Simulation summary

With a mean-field microkinetic model on rev-vdW-DF2 (worse than guessing on published processes), we obtain for thermal ALD of TiSi₂ on Si/Ti-terminated C54-TiSi₂(131) (axes a < b < c) from Ti(N(CH₃)₂)4, then Si₂H₆ (doses: 10 Pa for 2 s then 100 Pa for 10 s, with 5 s purges) (remark: this model missed its lab check; the model has no sink for the precursor's carbon, so any that stays limits growth; saturation is unsure, as dense layers rebuild the surface; no growth of TiSi2, with solid SiC favoured; that may be false, as this functional puts deposition too far uphill) a net Si deposition per ALD cycle at 100 °C of 0.00 atoms/nm² and a net Ti deposition per ALD cycle at 100 °C of 0.00 atoms/nm².
With a mean-field microkinetic model on RPBE//rev-vdW-DF2 (worse than guessing on published processes), we obtain for plasma-free ALD of ZrSi₂ on the Si-terminated (021) face of ZrSi₂ (axes ordered c < a < b) with sequential ZrCl₄, SiCl₄ and H₂ pulses (doses: 10 Pa for 2 s then 100 Pa for 10 s then 100 Pa for 10 s, with 5 s purges) (remark: this model missed its lab check; some by-products' volatility is assumed; no growth of ZrSi2; that may be false, as this functional puts deposition too far uphill) a net Si deposition per ALD cycle at 400 °C of 0.00 atoms/nm² and a net Zr deposition per ALD cycle at 400 °C of 0.00 atoms/nm².